First-principles data

* monoclinic gadolinium gallium telluride (Gd$_{4}$GaTe$_{3}$) in P2/c, (10$\bar{1}$) surface: r²SCAN (remark: on (10−1), with the saddle 0.07 eV below the gas) r²SCAN barrier height E$_{b}$ for dissociative chemisorption of gaseous NH$_{3}$ 0.00 eV
* Ba3Ta2VO9 in P-3m1: HSE06 calculated smallest direct gap 2.03 eV, calculated band gap with SOC 1.77 eV
* orthorhombic tungsten oxide (WO$_{3}$) in Pnma: DD-RSH-CAM with spin-orbit coupling calculated smallest vertical gap relative to the band gap E$_{g}$, both from DD-RSH-CAM 0.84 eV
* Sr3IrO6 in Ia-3: r2SCAN+rVV10 compression modulus 105 GPa
* trigonal tantalum gold carbide (Ta$_{3}$Au$_{2}$C$_{2}$) in P$\bar{3}$m1: r²SCAN net magnetic moment μ 0.0 Bohr magnetons per atom
* Rb12HgU5Br36 in P-1: r2SCAN+U enthalpy of formation -1.7 eV atom⁻¹
* CaMgS2 in R-3m: r²SCAN shear modulus μ 45 GPa, Young's modulus 112 GPa
* monoclinic zirconium titanium telluride (ZrTiTe$_{4}$) in P2/m: r2SCAN+rVV10 compression modulus 29 GPa
* orthorhombic lithium calcium phosphide (LiCaP) in Pnma: a fit to the RPA's screening (on r2SCAN's bands) inverse screening length 1.22 Å⁻¹
* tetragonal Fe$_{4}$CoAl intermetallic in P4/mmm, (110) surface: r²SCAN γ$_{surf}$ 2.2 J/m^2
* hexagonal MgZr$_{3}$Al$_{3}$ intermetallic in P$\bar{6}$m2: r²SCAN enthalpy of formation -0.3 eV atom⁻¹
* ZrMo3N6 in Pmn21: r²SCAN compression modulus 276 GPa